DFT results

zinc-blende gallium monoarsenide, diffusion of interstitial Cl, +1 charge state
functional: hybrid DFT (HSE06)
energy barrier for three-dimensional migration: 1.23 eV

Ga3Al2P3S3 (Pmm2), missing Ga atom (v_Ga), lattice site 1a (0 0 0), growth environment most favourable for its incorporation
functional: r2SCAN with HSE06 band edges
E_f(q = +1, EF = E_VBM): 2.15 eV
E_f(q = 0, EF = E_VBM): 3.53 eV
E_f(q = -2, EF = E_VBM): 5.64 eV
E_f(q = -3, EF = E_VBM): 7.19 eV